Compound, System, Functional, Remark, "Isotropic aggregate bulk modulus, (KV + KR)/2 [GPa]", G_VRH [GPa]
polar orthorhombic (Pca21) ZrO2 with C on 1.56% of the anion sites and compensating vacancies on 1.56% of the O sites, "stress-free, Zr32CO62 cell", r2SCAN+rVV10, not checked against measurements, 216, 101
polar orthorhombic (Pca21) HfO2 with K on 6.25% of the cation sites and compensating vacancies on 4.69% of the O sites, "stress-free, one quasi-random Hf30K2O61 cell", r2SCAN+rVV10, not checked against measurements; the polar phase is strongly distorted, 199, 93
"polar orthorhombic (Pca21) Hf0.5Zr0.5O2 with Gd on 6.25% of the cation sites, Ti on 3.12% of the cation sites and compensating vacancies on 1.56% of the O sites", "stress-free, one quasi-random Zr15Hf14Gd2TiO63 cell", HSE06, "not checked against measurements; uncertain, as one strain is very soft", 153, 87
monoclinic (P21/c) HfO2 with Mg on 3.12% of the cation sites and Mo on 3.12% of the cation sites, "stress-free, one quasi-random Hf30MgMoO64 cell", r2SCAN+rVV10, not checked against measurements, 183, 100
polar orthorhombic (Pca21) HfO2 with S on 3.12% of the anion sites, "stress-free, Hf32O62S2 cell", PBEsol, not checked against measurements, 212, 105
"(Ga, P)-codoped t-Hf₀.₅Zr₀.₅O₂ (P42/nmc) with dopants on 6.25% and 6.25% of cation sites, respectively", "zero stress, one Hf₁₄Zr₁₄Ga₂P₂O₆₄ special quasirandom structure (SQS)", r2SCAN+rVV10, "not checked against measurements; the tetragonal cell is distorted, and is tetragonal only on average", 201, 54
polar orthorhombic (Pca21) Hf0.5Zr0.5O2 with La on 6.25% of the cation sites and W on 3.12% of the cation sites, "stress-free, one quasi-random Zr15Hf14La2WO64 cell", r2SCAN+rVV10, not checked against measurements, 199, 102